Simulation summary

Crystal; Space group; Case; Functional; Remark; Total magnetic moment per atom [Bohr magnetons per atom]
UCoP2; P4/nmm; (100) surface, 5.5 Å film; DFT-r2SCAN; doubtful: the cell isn't fully relaxed; 0.9
Rh2Ni3; R-3m, rhombohedral; (10-11) surface, slab thickness = 6.7 Å; DFT-r2SCAN; -; 0.9
TiMnSb; P4/nmm, tetragonal; (100) surface, slab thickness = 6.1 Å; BLYP; doubtful; 0.3
PtSn2V2Se10; Cm, monoclinic; 2D sheet, 2L; rVV10; "not the ground state; doubtful"; 0.0